Calculated properties

compound	symmetry	system	experimental value	functional	heat of formation [eV atom⁻¹]
La₂(CN₂)₃	C2/m, no. 12	-	La2(CN2)3 (phase not stated): formation enthalpy -229 kcal/mol (298 K)	DFT-r2SCAN	-0.88
CoFe3O6	R32	-	-	DFT-r2SCAN	-1.56
Cr3WO6	R3	-	-	r2SCAN+U	-2.16
K₃Cu₃PN	R3m, no. 160	-	-	HSEsol	-0.16
Li₂MgH₄	Cmmm, no. 65	-	-	DFT-r2SCAN	-0.34
PbMnO₄	I4₁md, no. 109	-	-	r2SCAN+U	-1.35
VCoB₃	Cmcm, no. 63	-	-	DFT-r2SCAN	-0.60
CsAuO	Cmcm	-	-	r2SCAN+rVV10	-0.90
Zr₆BeAs₂	P6̄2m, no. 189	-	-	DFT-r2SCAN	-0.78
Mg2Zr	P-3m1	-	-	DFT-r2SCAN	0.05
Ba₈Ta₃V₃O₂₃	R3m, no. 160	-	-	DFT-r2SCAN	-3.22
NaAuCO3	I4/mcm	-	-	DFT-r2SCAN	-1.26
CsNaLi₂(N₃)₄	C2/m, no. 12	-	-	DFT-r2SCAN	-0.09
CsW₂Cl₇	P4₂/mmc, no. 131	-	-	r2SCAN+U	-1.26
Ca2VCo2Ge5	Ibam	no spin	-	DFT-r2SCAN	-0.37
Sr₂Ni₂GeP	Pnma, no. 62	-	-	r2SCAN+rVV10	-0.77